Computed values

Q: What does r²SCAN give for ordered Ba0.75Ca0.25Si2 (space group R32)?
A: The highest Gamma-point phonon wavenumber of the calculated cell is 396.8 cm^-1 and the excess enthalpy over a mechanical mixture of P4332 BaSi2 and P4332 CaSi2 is 5.736 meV/atom.

Q: What does HSE give for InGaAl2Sb4 (space group P-4m2) (at 2 GPa)?
A: The theoretical direct band gap is 1.359 eV.

Q: What does r²SCAN give for BaSrHfPtO6 (space group Cm)?
A: The average ε∞ is 5.227 and the orientationally averaged refractive index in the long-wavelength limit is 2.286.

Task: estimate the DFT-LDA result for Rh4Ni (space group I4/m) (at 10 GPa).
Answer: volume 12.3 A^3/atom